Simulation summary

[vdW-DF3-opt2] Sc-Ir-Co-In compound ScIrCoIn [F-43m], Y(Sc) center, 1/8 substitution: density of states within about 0.4 eV of the Fermi level = 0.450 states/eV per atom
[r2SCAN meta-GGA] In7GaP5As3 [P3m1], neutral P vacancy (site 3 of 5), 48-atom cell (remark: doubtful): calculated widest gap near the Fermi level = 0.270 eV